First-principles data

According to r²SCAN+rVV10, Te-doped t-ZrO₂ (P42/nmc, 3.12% Te on cation sites) (fully relaxed Zr₃₁TeO₆₄ supercell, one special quasi-random structure) has a Q_Bader(Te), mean of 2.51 e, a Q_Bader(Zr), mean of 2.70 e and a Q_Bader(O), mean of -1.35 e. At the r²SCAN+rVV10 level, Te-doped t-HfO₂ (P42/nmc, 6.25% Te on cation sites) (fully relaxed Hf₃₀Te₂O₆₄ supercell, one special quasi-random structure) (remark: the tetragonal cell is distorted, and is tetragonal only on average) shows a Q_Bader(Te), mean of 2.48 e, a Q_Bader(Hf), mean of 2.74 e and a Q_Bader(O), mean of -1.36 e. According to r²SCAN+rVV10, Te-doped t-Hf₀.₅Zr₀.₅O₂ (P42/nmc, 12.5% Te on cation sites) (fully relaxed Hf₁₄Zr₁₄Te₄O₆₄ supercell, one special quasi-random structure) (remark: the tetragonal cell is distorted, and is tetragonal only on average) has a Q_Bader(Te), mean of 2.47 e, a Q_Bader(Hf), mean of 2.73 e, a Q_Bader(Zr), mean of 2.69 e and a Q_Bader(O), mean of -1.34 e.